Sc2ZnO4 (space group R3m)
functional: TM
volume: 12.4 Å³ per atom

Ta4Rh (space group I4/m)
functional: MS0
volume: 16.7 Å³ per atom